Calculated properties

Crystal & Symmetry & System & Functional & Remark & Result & measured \\
\hline
strontium copper oxide (SrCuO) & P4/nmm & - & DFT (r2SCAN) & the magnetic order is undecided & maximum local magnetic moment 0.05 μB; volume magnetization μ$_{0M}$ 0.06 T; magnitude of the spin polarization at the Fermi level 10 % & - \\
cobalt gallium germanide (Co$_3$GaGe$_3$) & C2 & - & DFT (r2SCAN) & - & maximum local magnetic moment 0.56 μB; volume magnetization μ$_{0M}$ 0.00 T; magnitude of the spin polarization at the Fermi level 14 % & - \\
barium carbide (BaC$_2$) & Cmce & - & DFT (r2SCAN) & - & formation energy per atom -0.09 eV atom⁻¹ & BaC2 (I4/mmm): formation enthalpy = -18 kcal/mol (298 K) \\
NbSiO$_4$ & P1 & - & DFT (r2SCAN) & - & maximum local magnetic moment 0.19 μB; volume magnetization μ$_{0M}$ 0.00 T; ferromagnetic stabilization energy relative to the lowest competing magnetic order -11 meV per magnetic atom & - \\
magnesium indium zirconium nitride (MgInZrN$_3$) & Imm2 & - & DFT (r2SCAN) & - & crystal density 6.38 g cm⁻³; energy above the convex hull of competing phases 105 meV per atom; cohesion energy 5.03 eV atom⁻¹ & - \\
copper titanium selenide (CuTiSe$_2$) & Cm & - & DFT (r2SCAN) & the magnetic order is undecided & net magnetization 0.00 μ_B/atom & - \\
manganese titanium oxide (MnTi$_2$O$_6$) & P4$_2$/mnm & - & hybrid DFT (HSE06) & - & calculated minimum direct band gap 2.37 eV; crystal density 4.59 g cm⁻³; energy above the convex hull of competing phases 33 meV per atom & - \\
V2Mn3Ga & P-3m1 & (01-11) surface & DFT (r2SCAN) & - & work function φ 3.77 eV & - \\
molybdenum iron beryllium boride (Mo$_6$Fe$_5$BeB$_6$) & Pmn2$_1$ & double counting: fixed, bands: r2scan, kelvin: 600 & r2SCAN+DMFT at 600 K with a fixed double counting & - & relative DMFT spectral weight of the magnetic ions at the poorer gap edge (taken as 0 for no gap or a gap set by a wide band) 0.00 % & - \\
Si2CNF & P3m1 & - & DFT (r2SCAN) & - & modulus of rigidity (G) 49 GPa; elastic modulus (E) 122 GPa & - \\
V2Mo3N6 & P63/mcm & - & DFT (r2SCAN) & - & crystal density 7.11 g cm⁻³; energy above the convex hull of competing phases -2 meV per atom; cohesion energy 5.85 eV atom⁻¹ & - \\
yttrium bismuth oxide (Y$_3$BiO$_6$) & P$\bar{1}$ & - & r2SCAN+rVV10 & - & calculated minimum direct band gap 3.62 eV & - \\